First-principles data

Compound & Symmetry & Case & Method & Remark & Result \\
\hline
monoclinic hafnium dioxide & - & interstitial tantalum atom, net spin 0 μB at charge +1 and 1 μB at charge 0 & r2SCAN meta-GGA & such energies were too low in their lab check & vertical optical ionization energy, electron to the conduction band, initial charge state 0 1.55 eV \\
alpha-quartz SiO2 & P3221 & interstitial H next to interstitial H, net spin 1 μB at charge -1 and 0 μB at charge -2 & HISS & one charge is never the lowest (negative U); the pair isn't bound at some charges; such values missed their lab check & vertical optical ionization energy, electron to the conduction band, initial charge state -2 5.14 eV; Eem for hole capture at q = -2 (vertical, if radiative) 3.84 eV \\
ordered Hf0.5Zr0.5O2 & #7 & magnesium atom occupying a hafnium lattice site, net spin 1 μB at charge +1 and 0 μB at charge 0, in a metastable form at charge 0 & HSE06 hybrid DFT & the same atoms are lower as another defect; the host also self-traps holes; such energies were too low in their lab check & Franck-Condon photoionization energy for hole release from charge +1 2.32 eV \\
beta-Si3N4 & P63/m & C on Si's site next to interstitial H, net spin 1 μB at charge -2 and 0 μB at charge -3, in a metastable form at charge -3 & DD-r²SCAN & it has rearranged away from the named sites; one charge is never the lowest (negative U); such values missed their lab check & vertical optical ionization energy, electron to the conduction band, initial charge state -3 3.93 eV; Eem for hole capture at q = -3 (vertical, if radiative) 3.02 eV \\